compound, symmetry, system, method, remark, result
monoclinic Pt4Co3Fe2, "C2/m, #12", -, PET-OMat-S (machine-learned potential), -, bulk modulus 178 GPa
monoclinic BiY4As2Se, "P2/m, #10", "Lu on the Y site (next to 3 As, 2 Bi and 1 Se), substitution level 1/16", r²SCAN, -, substitutional energy 0.35 eV
D0c AlPt3, -, -, r2SCAN+SOC, -, N(E) within ~0.4 eV of EF 0.497 states/eV per atom
tetragonal FeTi2, "I4/mmm, #139", "(100) face, 8.9 Å thin film", GGA-PBEsol, -, vacuum work function 3.79 eV
Sr2ZnNSb, P21/m, "Al substituting for Zn, 1 in 8", LDA, doubtful, total magnetic moment per cell 0.001 μ_B; largest local magnetic moment (spin contribution) 0.000 μ_B
AlB2-type molybdenum diboride, -, -, LDA, -, N(E) within ~0.4 eV of EF 0.470 states/eV per atom
Sb2SSeTe, Cm, "sheet, 2 layers", LDA, doubtful, E_vac − E_CBM 5.41 eV
rhombohedral AlGaS3, "R32, #155", "Se on the S site (site 1 of 2), substitution level 1/24", HSE06, -, calculated largest Eg near the Fermi energy 2.264 eV; calculated gap between the highest occupied and lowest unoccupied levels 2.264 eV
monoclinic Co2FeRh6Ti3, "C2/m, #12", -, BLYP, not the ground state, N(E) within ~0.4 eV of EF 1.041 states/eV per atom; spin polarization near the Fermi level -8.60 %; largest local magnetic moment (spin contribution) 2.359 μ_B
WMo3C2, P2, "neutral Mo interstitial, 24-atom cell, from the pure elements", r²SCAN, doubtful, defect formation enthalpy ΔHf 6.29 eV
monoclinic CrTi4CN4, "C2/m, #12", "neutral antisite C on the N sublattice (next to 2 Cr and 4 Ti), 30 atoms per supercell", r²SCAN, not the ground state, N(E) within ~0.4 eV of EF 0.362 states/eV per atom; spin polarization near the Fermi level 4.80 %; total magnetic moment per cell 5.78 μ_B; largest local magnetic moment (spin contribution) 2.495 μ_B
TaNb2Ge2, P4/mbm, "Al substituting for Ge, 1 in 12", r2SCAN+SOC, -, N(E) within ~0.4 eV of EF 0.482 states/eV per atom
Ga4N3P, R3m, -, BEEF-vdW, -, calculated band gap Eg 0.00 eV
trigonal Al2LaC2, "P-3m1, #164", "neutral C vacancy, 30-atom host supercell, chemical potentials taken from the elemental phases", MS-PBEl, doubtful: it includes the strain energy of another functional's geometry, defect formation enthalpy ΔHf 1.68 eV
zinc-blende InAs, F-43m, "Re substituting for In, 6.25% Re", GGA-PBEsol, -, calculated gap between the highest occupied and lowest unoccupied levels 0.000 eV
monoclinic Zn3AsBr2I, "Pm, #6", "neutral Zn vacancy (next to 1 As, 1 Br and 2 I), 28 atoms per supercell", LDA, -, calculated largest Eg near the Fermi energy 0.879 eV; calculated gap between the highest occupied and lowest unoccupied levels 0.879 eV